| crystal | space group | case | theory | cleaving energy [J/m2] |
|---|---|---|---|---|
| MoSTe | P63mc, #186 | two-dimensional (2D) nanosheet, number of layers: 2 | PET-OMat-S+D3(BJ) (machine-learned potential) | 0.66 |
| SnSSe | C2/m, #12 | two-dimensional (2D) nanosheet, number of layers: 2 | MACE-MPA-0+D3(BJ) (machine-learned potential) | 0.38 |
| monoclinic MoTe2 | - | two-dimensional (2D) nanosheet, 1 ML | rev-vdW-DF2 | 0.35 |
| SnPtSSe3 | Pm, #6 | two-dimensional (2D) nanosheet, number of layers: 4 | PET-OMat-S+D3(BJ) (machine-learned potential) | 0.52 |
| PbZrBr6 | P312, #149 | two-dimensional (2D) nanosheet, 1 ML | SevenNet-0+D3(BJ) (machine-learned potential) | 0.17 |
| ZrSnTe4 | P2/m, #10 | two-dimensional (2D) nanosheet, 1 ML | PBE+D3(BJ) | 0.45 |
| Be2PI | R3m, #160 | two-dimensional (2D) nanosheet, number of layers: 3 | PET-MAD-S 1.6+D3(BJ) (machine-learned potential) | 0.31 |
| CdCl2-type CdBr2 | R-3m, #166 | two-dimensional (2D) nanosheet, number of layers: 2 | CHGNet 0.3.0+D3(BJ) (machine-learned potential) | 0.21 |
| BiSbSe2Te | R3m, #160 | two-dimensional (2D) nanosheet, number of layers: 3 | PBE+D3(BJ) | 0.43 |
| BiSbTe3 | P2/m, #10 | two-dimensional (2D) nanosheet, number of layers: 2 | SevenNet-0+D3(BJ) (machine-learned potential) | 0.43 |
| γ-InSe | - | two-dimensional (2D) nanosheet, number of layers: 3 | r2SCAN+D3(BJ) | 0.26 |
| TaMoS2Se2 | Pm | sheet, 2 layers | PBE+D3(BJ) | 0.64 |